Crystal & System & Theory & Remark & Bader charge of the attacked Ti [e] & Bader charge of the leaving O [e] & Bader charge of the molecule's O [e] & Bader charge of the transferred H [e] \\
\hline
TiO$_2$ with an amorphous structure & reaction Ti-O + H2O → Ti-OH + H-O of one molecule with one Ti-O bond, initial state with the molecule next to one typical site: 2.02 Å bond, target Ti with 6 O neighbors, leaving O with 3 Ti neighbors, angles to the bond 101° and 138° & r2SCAN+rVV10 & a learned potential made the glass; other bonds change too & 2.34 & -1.18 & -1.33 & 0.65 \\